SrSi7P10 (P1), (012) surface by r²SCAN (remark: perhaps lowered by a distortion) -> surface energy 0.87 J/m2
3R-molybdenum diselenide(112̄0) surface by r²SCAN+rVV10 -> surface energy 1.88 J/m2
ZrTaC2 (I41/amd), (100) surface by r²SCAN -> surface energy 1.60 J/m2
YRhO3 (Pnma), (102) surface by r²SCAN -> surface energy 1.97 J/m2